Computed values

Formula; Symmetry; Theory; CIELAB lightness L*; a* value; b* (CIELAB color); CIELAB chroma
Ni₃Zn₂Ga₂; #166; DFT-r2SCAN; 80; 1; 20; 20
Zr₂TaRh₃; #71; DFT-r2SCAN; 77; 0.00; 2; 2
Hf₂ZrTaN₄; #10; DFT-r2SCAN; 95; -1; 5; 5
cubic Laves phase LaOs₂; -; DFT-r2SCAN; 85; 2; 5; 6
Ga₂Nb₃S₆; #155; r²SCAN+rVV10; 69; 0.00; -1; 1
IrPdIn₂; #123; DFT-r2SCAN; 71; 6; 2; 6
Sc3CoRu2Ga3; P-62m; DFT-r2SCAN; 78; -1; 1; 2
Y₃Mg₄Cu₄; #71; DFT-r2SCAN; 85; -3; 6; 7
Zr₂As; #62; DFT-r2SCAN; 75; 2; 4; 4
BaHfAu₂Ga₂; #187; DFT-r2SCAN; 73; 1; -2; 2
LaCuP; #187; DFT-r2SCAN; 72; -2; 7; 7
Zr3NiIr2ZnIn2; Amm2; DFT-r2SCAN; 79; -2; 2; 3
Y₅ZrIr₆; #65; DFT-r2SCAN; 74; 8; 16; 18
La₂AgIn; #225; DFT-r2SCAN; 80; -6; 2; 6
Hf₂ZrPd₄Si₄; #71; DFT-r2SCAN; 74; 3; -2; 3
MgAg₈In₂; #12; DFT-r2SCAN; 89; 0.00; 2; 2